At the r²SCAN+rVV10 level, a bilayer of GaSe-type GaInSe2 (Se-In-Ga-Se from the bottom) on GaSe-type GaInSe2 (Se-Ga-In-Se from the bottom) in AbbA BaaB stacking (sites lettered from the bottom, anions in capitals) (remark: not checked against measurements; rough, as the fitted sliding curve is poor) shows an interlayer shear mode frequency in the rigid-layer approximation of 12.0 cm-1.